Computed values

Formula; Symmetry; Method; Ca-site bond distance averaged over the first neighbor shell [Å]
CaV3O8; P21/m; r²SCAN; 2.304
Au₂Ca₄O; P2₁/m, No. 11; r²SCAN; 2.194